Crystal & Symmetry & System & Method & Density of states within about 0.4 eV of the Fermi level [states/eV per atom] \\
\hline
BaNiCu₂ & R3m & neutral vacancy on the Ni sublattice (V_{Ni}), 32-atom cell & r2SCAN+rVV10 & 0.554 \\
Sr₅Au₂Sn₅ & C2/m & neutral vacancy on the Sr sublattice (V_{Sr}) (next to 1 Au, 8 Sn and 5 Sr), 36-atom cell & SOGGA11 & 0.566 \\
HfCoGe & P-62c & - & vdW-DF3-opt2 & 0.445 \\
Pd₇ZnAs₂Te₂ & I4/mmm & Pb-for-As substitution (Pb_{As}), 1 in 4 & r2SCAN meta-GGA & 0.422 \\